First-principles data

1. Pd2Ni2AuIn5 (Pm): PW91 DOS within ~0.4 eV of E_F 0.418 states/eV per atom
2. Ga2InAsP2 (P4mm): DFT (PBE) DOS within ~0.4 eV of E_F 0.369 states/eV per atom, In3AsP2–Ga3AsP2 mixing energy (P4mm endmembers as reference) 21.02 meV per atom
3. SnHfTe3S (Pm), neutral V_Te defect (site 3 of 3), supercell size: 24 atoms: r²SCAN+D3(BJ) DOS within ~0.4 eV of E_F 0.232 states/eV per atom
4. PtPBr (P3m1), neutral V_P defect, supercell size: 27 atoms: PBE+rVV10L (remark: doubtful) DOS within ~0.4 eV of E_F 0.369 states/eV per atom
5. W3Ti2CN4 (P3m1): revPBE DOS within ~0.4 eV of E_F 0.377 states/eV per atom
6. CoNb4Si (P4/mcc): DFT (PBE) DOS within ~0.4 eV of E_F 0.937 states/eV per atom
7. Al7Cu (C2/m), neutral V_Al defect (site 4 of 4), supercell size: 32 atoms: optB88-vdW DOS within ~0.4 eV of E_F 0.369 states/eV per atom
8. NiPdSi2 (Pmc2_1), neutral O_i defect, supercell size: 32 atoms: r2SCAN meta-GGA DOS within ~0.4 eV of E_F 0.267 states/eV per atom
9. AgPdRb2F6 (I4/mmm), neutral V_F defect, supercell size: 30 atoms: DFT (PBE) DOS within ~0.4 eV of E_F 0.223 states/eV per atom
10. ordered Sn0.0625Ge0.9375 (Cm), P_Ge defect (site 9 of 15), 1-in-30 replacement: GFN1-xTB (tight binding) DOS within ~0.4 eV of E_F 0.139 states/eV per atom
11. hcp nickel, Pt_Ni defect, 2.78% Pt doping: DFT (PBEsol) DOS within ~0.4 eV of E_F 1.636 states/eV per atom, spin polarization near the Fermi level -69.66 %, total spin magnetic moment of the cell 23.02 Bohr magnetons, maximum atom-resolved spin moment 0.665 Bohr magnetons
12. ordered Hf0.25Ti0.75Si (Pm), neutral V_Si defect (site 1 of 4), supercell size: 32 atoms: revTPSS DOS within ~0.4 eV of E_F 0.506 states/eV per atom